Simulation summary

PW91 run on monoclinic TiWAl6 (C2/m) finished: electronic DOS in a window of about ±0.2 eV centered on the Fermi energy = 0.245 states/eV per atom
PBE run on Si2CN4 (Aea2), neutral N vacancy (3-fold site), 28-atom cell, from the pure elements finished: E_f = 5.00 eV
PET-OMAD-S (machine-learned potential) run on orthorhombic YNbSi4 (Amm2) finished: incompressibility = 118 GPa
PBEsol run on trigonal Ga3BP3Sb (P3m1) finished: a = 3.772 Å, c-axis length = 12.75 Å
PBEsol run on AlTaO4 (I41md) finished: calculated minimum direct band gap = 2.575 eV
PBEsol run on tetragonal FeCo2 (I4/mmm), (001) face, slab thickness = 15.9 Å finished: γ_surf = 3.10 J/m²
PBEsol run on rhombohedral TiSiC2 (R3m), (11-20) face, slab thickness = 6.3 Å finished: calculated minimum direct band gap = 0.880 eV
PBE0@PBE run on hexagonal trilithium antimonide, (0001) face, slab thickness = 12.5 Å finished: calculated energy band gap = 1.99 eV [measured: Li3Sb (hexagonal, P63/mmc): band gap = 1.0 eV (n-type)]
PBEsol run on trigonal ordered Ge0.25Si0.75 (P3m1), (11-20) face, H-capped slab of thickness 7.7 Å finished: valence band maximum below the vacuum level = 4.82 eV
rev-vdW-DF2 run on monoclinic ordered In0.25Ga0.75Se (Cm), two-dimensional (2D) nanosheet, N = 2 layers (remark: doubtful) finished: valence band maximum below the vacuum level = 5.64 eV
PBEsol run on B20 iron monosilicide, (001) face, slab thickness = 8.8 Å (remark: doubtful) finished: mean distance to the closest neighbouring atom = 2.283 Å, slab thickness between the outermost nuclei = 7.367 Å, shortest interatomic distance = 2.260 Å
r²SCAN run on hexagonal KNi2In9 (P6/mmm), V_In^0 (next to 8 In and 2 Ni), cell size N_atoms = 24 finished: electronic DOS in a window of about ±0.4 eV centered on the Fermi energy = 0.302 states/eV per atom
PET-OMat-S (machine-learned potential) run on trigonal InY2AlN4 (P3m1), (11-20) face, slab thickness = 7.2 Å finished: γ_surf = 0.95 J/m²
LDA run on orthorhombic Hf3VO8 (C222) finished: net magnetic moment μ = 0.08 μB per atom
PBE run on Si3C (P-4m2), O substituting for C, 1 in 8 finished: energy of substitution = -3.33 eV
PET-OMat-S (machine-learned potential) run on Hg2Mg3S4Se (R3m), (11-20) surface, 8.2 Å film finished: γ_surf = 0.32 J/m²
PBE run on orthorhombic MgSiN2 (Pna21), (100) surface, 13.2 Å film (remark: doubtful: it includes the strain energy of another functional's geometry) finished: γ_surf = 2.01 J/m²
r2SCAN+rVV10 run on r-boron nitride (R3m), V_N^0, nitrogen-rich, 50 atoms/cell finished: E_f = 8.17 eV
PBEsol run on Cd2GaTaP4 (Pmm2), Ge substituting for P (next to 2 Cd and 2 Ta), 1 in 16 (remark: doubtful: the moment doesn't fit the electron count, so bands are partly filled on this k-mesh) finished: total magnetic moment per cell = 0.720 μ_B, maximum local spin moment = 0.072 μ_B
r²SCAN run on GeCrTe3 (R-3), sheet, 2 layers finished: hole conductivity effective mass (directional harmonic mean) = 0.256 mₑ, maximum local spin moment = 3.272 μ_B
AM05 run on GaAlAs2 (P3m1), neutral As vacancy (site 2 of 6), 48-atom cell (remark: doubtful: the moment doesn't fit the electron count, so bands are partly filled on this k-mesh) finished: total magnetic moment per cell = 0.778 μ_B, maximum local spin moment = 0.042 μ_B
HSE06@PBE run on zinc-blende gallium monoarsenide, (110) face, slab thickness = 8.2 Å finished: valence band maximum below the vacuum level = 5.33 eV [measured: ionisation energy = 5.56 eV (single crystal, (110) face, cleaved surface, photoelectric yield)]
PBE run on triclinic Zr3CN2 (P-1) finished: electronic DOS in a window of about ±0.4 eV centered on the Fermi energy = 0.286 states/eV per atom
PBE+D3(BJ)+U run on tetragonal ordered ZnS0.5Se0.5 (P-4m2) finished: calculated energy band gap = 1.88 eV